compound, system, theory, remark, result
"(Ga, V) co-doped monoclinic Hf0.5Zr0.5O2 (P21/c) with 9.38% Ga and 9.38% V on the cation sites", "no applied stress, one SQS realization with cell contents Hf13Zr13Ga3V3O64", r2SCAN+rVV10, -, "direction-averaged clamped-strain static permittivity 21.4; minimum principal static dielectric constant (clamped, constant strain) 16.5; intermediate principal component of the static permittivity tensor (clamped) 22.6; highest principal static k value at fixed strain 25.2"
the reaction Al(CH3)3F* → Al(CH3)2F* + CH3* on Al-terminated Al3Ta(110), -, harmonic transition-state theory on RPBE//rev-vdW-DF2, -, log10 of the forward rate coefficient in s⁻¹ at 200 °C 8.7; log10 of the forward rate coefficient in s⁻¹ at 300 °C 9.3; log10 of the forward rate coefficient in s⁻¹ at 400 °C 9.7; base-10 logarithm of the per-site reverse rate constant in s⁻¹ at 300 °C and unit coverages 7.3
"NH2/NH-terminated β-Si3N4(10-10) (4.5 and 4.5 nm⁻², respectively)", "etch step (*N)2SiF2 + HF(g) + NH3(g) → (*N)SiF3 + *NH + NH3(g) (HF breaking the Si-N back bond, with NH3 as the proton's relay; once the site has reacted with 1 HF), surface area of 1.32 nm² per cell", HSE06-D3(BJ)//r2SCAN+rVV10, not checked against measurements; other bonds change too, "reaction energy ΔE = E(separated products) − E(separated reactants), best site found -1.18 eV"
"Cu2O(100) with bridging OH at an areal density of 5.6/nm², standing in for copper's native oxide", "reaction O-H* + MoO2Br2 → O-MoO2Br* + HBr, A = 1.43 nm² per cell", HSE06-D3(BJ)//r2SCAN+rVV10, r2SCAN+rVV10 missed its lab check on barriers; the path was followed in a higher electronic state, apparent activation energy relative to the separated reactants -0.62 eV